lead sesquioxide (Pb₂O₃) [R3̄, #148], Sb substitutional on Pb (6-fold site), 1 out of 16 by DFT-LDA (remark: doubtful: it includes the strain energy of another functional's geometry) -> substitution energy -1.67 eV
LaRu₂Zn₂C [P4/mmm, #123], Si substitutional on C, 1 out of 4 by r²SCAN -> substitution energy -0.33 eV